We ran LAK on r2SCAN geometries on an In atom (bonded to 4 O and 1 H; to 5 O without the defect; 1.93 Å from the defect) at an O vacancy holding one H (charge +1; as H on metal; the missing O was bonded to 1 In and 2 Zn; nearest metals Zn at 1.9 Å, In at 1.9 Å, Zn at 2.4 Å, In at 3.4 Å and In at 3.5 Å) in amorphous ternary oxide containing indium and zinc in a mole ratio of 2 to 1 (remark: such values missed their lab check, which had only other elements; a learned potential made the glass) and found that its quadrupole coupling C_Q of ¹¹⁵In is -275 MHz.
When an In atom (bonded to 6 O; to 5 O without the defect; 2.41 Å from the defect) at an O vacancy (charge +2; the missing O was bonded to 1 In and 2 Ga; nearest metals Ga at 1.7 Å, In at 2.4 Å, Ga at 2.9 Å, Ga at 3.0 Å and In at 3.4 Å) in a-In–Ga–Zn–O with cation ratio In:Ga:Zn = 3:2:1 is calculated with HSE06 on r2SCAN geometries (remark: such values missed their lab check, which had only other elements; a learned potential made the glass; includes a lasting rearrangement of the glass), the quadrupole coupling C_Q of ¹¹⁵In is -155 MHz.